formula	space group	system	method	remark	result	expt.
SiGe	Pmma	(001) in-plane biaxial strain of -1%	DFT-HSE06	-	calculated band gap 0.84 eV	Si0.5Ge0.5 (alloy, amorphous): optical gap = 1.45 eV (film, hydrogenated a-Si,Ge:H, about 50 at.% Ge, glow discharge, Tauc plot)
MgZnSe$_2$	R$\bar{3}$m	-	DFT-PBE	without LO-TO splitting	highest zone-center phonon frequency 259 cm-1	-